Relaxed structures from a DFT study of Hf on Ge's site next to a vacancy of Ge in GeO2 (P3121)

They can include metastable forms, forms that only their symmetry keeps from distorting, and reference structures, such as a clean host or a free molecule. Many lattices were held, and may come from another functional. Learned potentials proposed many of the starting structures, and made any amorphous part.

A supercell with the defect (40 Ge, 1 Hf and 84 O atoms), relaxed in r2SCAN:
125
Lattice="-2.4936 4.3191 -11.3491 12.4682 -4.3191 0 -9.9746 -8.6383 0" pbc="T T T"
Ge 1.381 -6.245 -11.33
Ge 3.909 -1.994 -11.347
Ge -1.205 -1.751 -11.333
Hf -3.127 1.411 -11.072
O -1.965 -0.229 -11.047
O -9.198 -4.742 -10.855
O 0.738 -4.699 -10.829
O -6.658 -0.426 -10.775
O 3.334 -0.419 -10.836
O -4.107 -4.914 -10.737
O -3.492 -7.737 -10.23
O 8.372 -1.512 -10.091
O 1.169 -7.4 -10.015
O -6.245 -3.101 -10.047
O 3.702 -3.063 -9.96
O -1.296 -2.862 -9.955
O 1.253 1.284 -9.996
Ge -10.262 -4.398 -9.502
Ge -5.176 -4.357 -9.476
Ge -0.317 -4.236 -9.497
Ge 2.295 -0.024 -9.479
Ge 4.726 -4.377 -9.439
Ge 7.339 -0.338 -9.348
O 3.705 -5.726 -8.986
O -1.346 -5.571 -8.991
O 1.244 -1.325 -8.978
O -1.293 2.859 -9.036
O -6.232 -5.619 -8.896
O -3.443 -1.095 -8.922
O 5.992 -1.25 -8.681
O -3.108 0.235 -8.593
O -4.17 -3.749 -8.175
O -9.301 -4.002 -8.079
O 0.692 -3.905 -8.09
O -1.672 0.214 -8.147
O 3.24 0.383 -8.057
O -1.701 -8.249 -8.05
O 5.709 -4.001 -8.029
Ge 3.838 -6.777 -7.583
Ge -1.14 -6.659 -7.624
Ge 1.361 -2.375 -7.582
Ge -1.17 1.864 -7.584
Ge -6.111 -6.714 -7.532
Ge -3.565 -2.263 -7.509
Ge 6.232 -2.44 -7.424
O -4.44 -6.909 -7.061
O 0.532 -6.888 -7.143
O -6.969 -2.673 -7.063
O 0.486 1.661 -7.073
O 3.006 -2.631 -7.032
O 7.911 -2.616 -6.978
O -1.978 -2.662 -6.92
O 3.023 -6.063 -6.203
O -6.989 -6.04 -6.172
O -1.943 -6.015 -6.195
O 10.439 -1.779 -6.223
O 0.546 -1.657 -6.2
O -4.513 -1.581 -6.206
O 5.467 -1.833 -5.979
Ge -8.657 -6.253 -5.695
Ge 1.349 -6.256 -5.731
Ge -3.592 -6.249 -5.67
Ge 6.307 -6.24 -5.693
Ge 3.772 -1.964 -5.598
Ge 8.808 -2.007 -5.609
Ge -1.072 -1.934 -5.605
O 3.217 -9.002 -5.203
O -4.255 -4.699 -5.186
O 0.736 -4.694 -5.238
O 5.643 -4.704 -5.186
O 3.241 -0.351 -5.177
O -1.718 -9.068 -5.102
O -1.732 -0.384 -5.135
O -8.824 -7.301 -4.297
O -3.757 -7.311 -4.283
O 1.172 -7.304 -4.329
O 6.225 -7.278 -4.283
O 8.684 -3.093 -4.231
O -1.181 -2.96 -4.19
O 3.59 -3.032 -4.217
Ge 2.234 -8.59 -3.8
Ge -5.25 -4.309 -3.788
Ge -0.167 -4.325 -3.779
Ge 4.703 -4.309 -3.75
Ge 2.233 0.06 -3.8
Ge -2.743 -8.634 -3.748
Ge 9.768 -4.37 -3.701
O 1.264 -1.32 -3.351
O 1.229 -9.95 -3.335
O -6.321 -5.611 -3.299
O -1.238 -5.61 -3.267
O 3.693 -5.64 -3.248
O -3.59 -1.453 -3.165
O 6.189 -1.295 -3.222
O 0.941 -3.955 -2.474
O -6.761 -8.209 -2.396
O -1.741 -8.237 -2.364
O 3.198 -8.21 -2.385
O -4.269 -4.013 -2.369
O 5.781 -3.933 -2.414
O 10.791 -3.925 -2.348
Ge 1.556 -2.381 -1.989
Ge 1.459 -10.988 -1.94
Ge -6.139 -6.652 -1.897
Ge -1.085 -6.69 -1.889
Ge 6.423 -2.394 -1.873
Ge 3.813 -6.662 -1.825
Ge -3.479 -2.554 -1.79
O 3.219 -2.594 -1.476
O 3.121 -11.193 -1.441
O -4.473 -6.917 -1.429
O 0.56 -6.914 -1.364
O 8.095 -2.639 -1.429
O 5.477 -6.944 -1.349
O -1.921 -3.041 -1.19
O 0.668 -1.783 -0.612
O 0.637 -10.342 -0.533
O -1.951 -6.06 -0.492
O 8.079 -6.149 -0.465
O -6.923 -6 -0.464
O 2.986 -5.928 -0.464
O -4.338 -10.375 -0.441
Ge -0.985 -10.738 -0.013
Ge -3.619 -6.295 -0.036
Ge 3.953 -1.954 -0.013
